First-principles data

Formula, Case, Method, Remark, Quadrupole coupling C_Q of ⁶⁷Zn [MHz], Field-gradient asymmetry η
In-Zn-O in the amorphous phase (In:Zn at. ratio 1:5), "Zn atom (bonded to 3 O; to 4 O without the defect; 2.80 Å from the defect) at an O vacancy holding one H (charge +1; as H on metal; the missing O was bonded to 4 Zn; nearest metals Zn at 1.9 Å, Zn at 2.0 Å, Zn at 2.0 Å, Zn at 2.8 Å and Zn at 3.1 Å)", DFT (r2SCAN), such values missed their lab check; a learned potential made the glass, 53.4, 0.26